{"compound": "intermetallic Zr6Cr3Ir2Pd", "space_group": "Cmmm", "method": "PBEsol", "longitudinal speed of sound in a polycrystal [km/s]": 5.069, "transverse speed of sound in a polycrystal [km/s]": 2.532, "elastic Debye temperature [K]": 329.4}
{"compound": "YScIrNi", "space_group": "F-43m", "method": "LDA", "formation energy [eV per atom]": -0.67}